| Crystal | Symmetry | Method | net magnetization [μB/atom] |
|---|---|---|---|
| BaMnS2O8 | R-3 | DFT (r2SCAN) | 0.42 |